Calculated properties

cesium silver phosphide (Cs3Ag3P2) (R-3m, no. 166); HSE06; calculated minimum direct energy gap 2.141 eV
Ba4CaTe5 (I4/mmm), +2.4% biaxial strain in the (110) plane, other dimensions held; PBE0; calculated minimum direct energy gap 3.012 eV; elastic strain energy 11.44 meV per atom; half-trace of the in-plane stress tensor (compression negative) 1.707 GPa
zinc tantalum oxide (ZnTa2O6) (P4_2/mnm, no. 136), -1.5% [001] uniaxial strain; DD-r²SCANH; calculated minimum direct energy gap 5.052 eV; vs measured: unstrained ZnTa2O6 (Pbcn): band gap = 4.36 eV
NH4I (Imm2, no. 44), fixed NH4At cell; PBEsol+SOC; calculated minimum direct energy gap 3.327 eV